Calculated properties

crystal & functional & remark & energy at the lower step edge relative to the terrace [eV] \\
\hline
single Cu adatom at a B-type step on Cu(111) with 50% Si in the edge row, at every other site & RPBE & the added element's arrangement is assumed & -0.484 \\
Ru/Rh(111) (single adatom, B step, triangular microfacet) & r²SCAN+rVV10 & the adatom is metastable, as it's lower once it enters or rearranges the surface; functionals disagree on its spin; the slab's magnetism may be an artefact & -0.989 \\
Ru monomer at an A step (square microfacet) on Ru(0001), with Ag at every third edge site & RPBE & the adatom is metastable, as it's lower once it enters or rearranges the surface; the added element's arrangement is assumed & -0.883 \\
a single Cu adatom at a close-packed step of Mo(110) & RPBE & - & -0.452 \\